We ran PBEsol on HSE06 geometries on interstitial H (charge +1; 2.0 Å into the 4H-SiC from the interface at the Si face (0001) of 4H-SiC; nearest its centre are H at 0.0 Å, C at 1.1 Å and Si at 1.8 Å) in a stack of nitrided SiO2 on the 4H-SiC{0001} faces (remark: atoms' shifts narrowly missed their lab check; one small model of the interface) and found that its defect-induced C 1s core-level binding-energy shift without final-state effects, for an individual atom 1.1 Å from the defect centre is 0.65 eV, its defect-induced Si 2p core-level binding-energy shift without final-state effects, for an individual atom 1.8 Å from the defect centre is 1.08 eV, its defect-induced Si 2p core-level binding-energy shift without final-state effects, for an individual atom 2.2 Å from the defect centre is 0.41 eV, its defect-induced Si 2p core-level binding-energy shift without final-state effects, for an individual atom 2.3 Å from the defect centre is 0.33 eV, its defect-induced Si 2p core-level binding-energy shift without final-state effects, for an individual atom 2.5 Å from the defect centre is 0.34 eV and its average initial-state C 1s BE shift due to the defect for 2 atoms 2.6 Å from its center is 0.69 eV.